Computed values

Compound  Symmetry  Case  Functional  Remark  Interatomic distance from Hf to its 2nd nearest C among the neighbours of Hf and of its original site [Å]  Spring constant for stretching between hafnium and the 2nd closest carbon atom adjacent to it or to its initial position [eV/Å²]  3rd shortest Hf–C distance, counting neighbors of Hf and of its unrelaxed position [Å]  Hf–C stretching force constant for the 3rd nearest C among the neighbors of Hf and of its initial site [eV/Å²]  Interatomic distance between Hf and the 4th nearest of the silicon atoms neighboring it or its starting position [Å]  Stretching constant k(Hf–Si) for the 4th nearest Si among atoms neighboring Hf or its starting site [eV/Å²]
4H-SiC  P63mc  Hf on C's site, 4H polytype, hexagonal (h) C site, neutral, Hf relaxed off the site, like an interstitial beside a vacancy  DFT (PBEsol)  from a small supercell, whose images affect the defect strongly; rough, as it relaxed to another structure than r2SCAN's; that move may be an artifact of one k-point; rough, as its distortion may be an artifact of one k-point  2.44  3.0  2.46  2.5  2.72  4.7